Cs2Hg3Se4 [Ibam]; r2SCAN+rVV10; C44: 14.0 GPa; C55: 8.6 GPa; C66: 15.5 GPa